Calculated properties

## Y6Rh5Cu (Cmmm)
HSE results
N(E) within ~0.4 eV of E_F: 0.442 states/eV per atom

## In2Al2NP3 (P3m1)
r²SCAN results
a-axis length: 3.857 Å
c-axis lattice parameter: 12.71 Å

## Pt4InP (P4/mmm), neutral P vacancy, 24-atom cell, from the pure elements
vdW-DF-C09 results
remark: doubtful: it includes the strain energy of another functional's geometry
energy of formation: 3.1 eV

## Sc4BiSe3 (Pmmm), neutral Bi-on-Se antisite (site 1 of 2), 32-atom cell, from the pure elements
PET-OMAD-S (machine-learned potential) results
energy of formation: 2.4 eV

## TiTaNb6 (Amm2), neutral H interstitial, 32-atom cell, from the pure elements
GGA-PBEsol results
energy of formation: -0.6 eV

## SrMg2ScAu4 (R-3m), neutral Mg antisite on the Sc site (Mg_Sc), 32-atom host supercell
HSE results
N(E) within ~0.4 eV of E_F: 0.396 states/eV per atom

## MgPb4Se5 (110) surface (C2/m), slab thickness = 12.0 Å
WC results
electron affinity: 3.5 eV

## BaPtPdAl2 (110) surface (Cmme), slab thickness = 4.5 Å
HISS results
remark: doubtful: it includes the strain energy of another functional's geometry
E_surf: 0.8 J/m2

## Ti3VC3 (001) surface (Cmcm), slab thickness = 8.6 Å
HSE results
calculated E_g: 0.0 eV

## CaPdBN (P4/nmm), Ca-site Sr (Sr_Ca), 1 out of 16
GGA-PBEsol results
substitution energy: 0.3 eV

## SrVO3 (010) surface (P2_1/m), slab thickness = 7.9 Å
HSE results
net spin moment: 0.2 μ_B/atom

## Al3BN2P2 (P3m1)
r²SCAN+D3(BJ)-ATM results
volume: 13 Å^3/atom

## Cd5HgSe6 (P31m), Zn substituting for Cd (site 2 of 2), 1 in 15
MACE-MPA-0 (machine-learned potential) results
substitution energy: -0.1 eV

## Zr6RhAl2 (P-62m), neutral H interstitial (H_i), 27-site supercell, all Δμ = 0 relative to the elemental phases
LDA results
remark: doubtful: it includes the strain energy of another functional's geometry
energy of formation: -1.0 eV

## Zn5Se3Te2 (R3m)
HSE results
calculated maximum bandgap in the neighbourhood of the Fermi energy: 1.453 eV
calculated energy gap between occupied and unoccupied states: 1.453 eV

## Rh5Sn (Cmmm)
N12 results
N(E) within ~0.2 eV of E_F: 1.266 states/eV per atom

## BaSrNCl (R3m), neutral Ba vacancy (V_Ba), 28-atom host supercell
HSE results
calculated maximum bandgap in the neighbourhood of the Fermi energy: 1.384 eV
calculated energy gap between occupied and unoccupied states: 0.793 eV
net μ_spin per cell: 2 μB
highest spin magnetic moment among all atomic sites: 0.625 μB

## CdIn2S2Se2 (C2), In-site Al (Al_In) (site 1 of 2), 1 out of 10
HISS results
calculated maximum bandgap in the neighbourhood of the Fermi energy: 2.622 eV
calculated energy gap between occupied and unoccupied states: 2.622 eV
lab value: undoped CdIn2S2Se2 (phase not stated): band gap 1.95 eV (298 K)

## wurtzite InAs (P6_3mc)
LDA results
remark: doubtful: it includes the strain energy of another functional's geometry
enthalpy of formation: -0.2 eV/atom
lab value: InAs (F-43m): formation enthalpy -13.9 kcal/mol (298 K, hot-zone calorimetry)

## MgHfPtPd (110) surface (F-43m), slab thickness = 6.8 Å
HISS results
N(E) within ~0.2 eV of E_F: 0.493 states/eV per atom

## SnGe11 (P-4m2), B substituting for Ge (site 1 of 6), 1 in 44
r²SCAN results
a-axis length: 4.033 Å
c-axis lattice parameter: 17.20 Å
average distance from the dopant site to its 4 nearest neighbors: 2.170 Å
relative change in volume per atom: -2.041 %

## ZnIn2GeO6 (R3), neutral Cu interstitial, 40-atom cell, from the pure elements
rev-vdW-DF2 results
remark: doubtful: it includes the strain energy of another functional's geometry
energy of formation: 3.9 eV

## Zr2Co2Al (100) surface (P4/mbm), slab thickness = 13.7 Å
HSE results
remark: doubtful: it includes the strain energy of another functional's geometry
E_surf: 2.0 J/m2

## YFeF6, Co substituting for Fe in a sheet, 25% Co
GGA-PBEsol results
VBM depth below vacuum: 7.6 eV